Computed values

PBEsol on HSE06 geometries predicts that an O vacancy with added F (charge +1; 2.6 Å into the amorphous In3GaZn2O8 from the interface; nearest its centre are F at 0.0 Å, In at 2.1 Å and In at 2.4 Å) in a stack of amorphous In3GaZn2O8 capped with amorphous Al2O3 (remark: atoms' shifts narrowly missed their lab check; one small model of the interface) has a defect-induced initial-state ΔEB(In 3d) for one atom at a distance of 2.1 Å from the defect center of 0.50 eV, a defect-induced initial-state ΔEB(In 3d) for one atom at a distance of 2.4 Å from the defect center of 0.65 eV, a defect-induced initial-state ΔEB(In 3d) for one atom at a distance of 2.5 Å from the defect center of 0.36 eV, a defect-induced initial-state ΔEB(Zn 2p) for one atom at a distance of 2.5 Å from the defect center of 0.69 eV, a defect-induced initial-state ΔEB(O 1s) for one atom at a distance of 2.7 Å from the defect center of 0.26 eV and a defect-induced initial-state O 1s binding-energy shift for one atom 2.8 Å from the defect center (lower-valued of 2 site types at that distance) of 0.52 eV.

PBEsol on HSE06 geometries gives a Ga vacancy with added H (charge 0; 2.8 Å into the amorphous InGaZnO4 from the interface; nearest its centre are H at 0.6 Å, O at 1.4 Å and O at 1.9 Å) in a stack of amorphous InGaZnO4 capped with amorphous SiO2 (remark: atoms' shifts narrowly missed their lab check; one small model of the interface; includes a wider rearrangement of the stack) a defect-induced initial-state ΔEB(In 3d) for one atom at a distance of 3.1 Å from the defect center of -0.05 eV, a defect-induced initial-state ΔEB(O 1s) for one atom at a distance of 3.2 Å from the defect center of 0.16 eV, a defect-induced initial-state ΔEB(In 3d) for one atom at a distance of 3.2 Å from the defect center of -0.14 eV, a defect-induced initial-state ΔEB(Ga 2p) for one atom at a distance of 3.2 Å from the defect center of -0.25 eV, a defect-induced initial-state ΔEB(Ga 2p) for one atom at a distance of 3.3 Å from the defect center of 0.01 eV and a defect-induced O 1s XPS binding energy shift in the initial-state approximation for an atom located 3.5 Å from the center of the defect, ranked 3rd of the 3 types there in descending order of value of -0.29 eV.